{"compound": "Mg3Cd5SbN", "space_group": "P4mm", "method": "r2SCAN meta-GGA", "lowest Drude plasma frequency in any crystal direction [eV]": 0.17, "plasma frequency maximized over polarization directions [eV]": 5.28, "plasma frequency ωp along a [eV]": 5.28, "plasma frequency ωp along b [eV]": 5.28, "plasma frequency ωp along c [eV]": 0.17, "square root of the Fermi-surface average of v_F² [10⁵ m/s]": 8.57}
{"compound": "LaNF", "space_group": "C2/m", "method": "r2SCAN meta-GGA", "net magnetization [Bohr magnetons per atom]": 0.00}
{"compound": "ScSi", "space_group": "Pnma", "system": "spin-orbit: if heavy", "method": "r2SCAN meta-GGA", "minimum over directions of the phonon-limited resistivity ρ at 300 K (r2SCAN, with SOC correction if any) [micro-ohm cm]": 9.50, "ratio of worst-direction to best-direction resistivity in r2SCAN, after any SOC correction": 4.52, "Ziman resistivity ρe-ph at T = 77 K (r²SCAN plus SOC correction, if any) [micro-ohm cm]": 1.51, "temperature coefficient of the phonon-limited resistivity at 300 K (r2SCAN, with any spin-orbit correction) [% per K]": 0.411, "Drude momentum relaxation time of electrons at 300 K in r2SCAN, with any spin-orbit coupling correction included [fs]": 18.9, "r2SCAN plasma frequency [eV]": 3.72}
{"compound": "perovskite-type cadmium metagermanate", "system": "(121) surface plane", "method": "r2SCAN meta-GGA", "surface energy γ [J/m2]": 1.08}
{"compound": "Au10Ga2Al33N35", "space_group": "P3m1", "method": "r2SCAN meta-GGA", "mean atomic volume [Å³/atom]": 11.4}
{"compound": "Si11As7", "space_group": "P2/m", "method": "r2SCAN meta-GGA", "net magnetization [Bohr magnetons per atom]": 0.00}
{"compound": "bismuth iridate pyrochlore", "method": "r²SCAN, with independent particles", "film extinction coefficient at 248 nm": 1.41, "film RI at 248 nm": 2.77}
{"compound": "Sc3Ni3Si", "space_group": "Cmcm", "method": "r2SCAN meta-GGA", "net magnetization [Bohr magnetons per atom]": 0.00}